CsK2TeH (space group P4/mmm, tetragonal) / r2SCAN0+SOC / calculated electronic band gap 3.67 eV
ScAuO2 (space group R-3m) / DFT-r2SCAN (remark: without LO-TO splitting) / top zone-centre optical mode 669 cm⁻¹
HfZr2MoN4 (space group P2/m, monoclinic) / PBEsol+DMFT / maximum dynamically screened moment of a d shell in the paramagnetic state 0.166 μ_B / largest instantaneous d-electron local moment 1.630 μ_B / quasiparticle mass enhancement 1.116
BaTiO3 (space group C222_1, orthorhombic) / GW (G₀W₀@PBEsol) / calculated electronic band gap 3.71 eV [experiment: BaTiO3 (tetragonal, P4mm): band gap = 3.2 eV (approximate)]
Li3Ti3Ir3SnSi2 (space group Imm2, orthorhombic) / AM05 / calculated electronic band gap 0.98 eV
LiBiCl6 (space group P312, trigonal) / DFT-r2SCAN (remark: doubtful) / m_e* 0.47 m_e
Zr4ZnSnC2 (space group P-6m2, hexagonal) / DFT-PBEsol (remark: without LO-TO splitting) / top zone-centre optical mode 572 cm⁻¹
VRh (space group P2/m, monoclinic), (001) in-plane biaxial strain of +2%, no out-of-plane cell relaxation / DFT-HSE06 / calculated electronic band gap 0.00 eV